Computed values

Q: What does r²SCAN+rVV10 give for the etch step (*O)2SiF2 + H2O(g) → (*O)SiF2(OH) + *OH (H2O breaking the Si-O back bond; once the site has reacted with 1 HF) on α-quartz SiO2(10-10) with 7.6 vicinal silanols per nm² (1.31 nm² cell) (remark: this method missed its lab check on barriers; a higher saddle may lie on the way)?
A: The activation barrier (from the adsorbed state) is 1.31 eV, the transition-state energy (relative to the separated reactants) is 0.55 eV and the reverse barrier is 1.01 eV.

Q: What does RPBE//r²SCAN+rVV10 give for the reaction SiCl4(g) → SiCl3* + Cl* (dissociative adsorption) at two top atoms that face each other across a trough (bare Si and bare Si) on Si(110) with H termination away from the reaction site (1.25 nm² cell) (remark: r2SCAN+rVV10 missed its lab check on barriers)?
A: The activation barrier (from the adsorbed state) is 0.74 eV, the transition-state energy (relative to the separated reactants) is 0.94 eV, the reverse barrier is 2.19 eV and the overall barrier (largest rise from any state to a later one) is 0.94 eV.

Q: What does rev-vdW-DF2//r²SCAN+rVV10 give for the reaction SiF4(g) → SiF3* + F* (dissociative adsorption) at the two atoms of one dimer (bare Ge and bare Ge) on otherwise H-covered Ge(001)-2×1 (2.56 nm² cell) (remark: r2SCAN+rVV10 missed its lab check on barriers)?
A: The activation barrier (from the adsorbed state) is 0.72 eV, the transition-state energy (relative to the separated reactants) is 0.51 eV, the reverse barrier is 0.89 eV and the overall barrier (largest rise from any state to a later one) is 0.72 eV.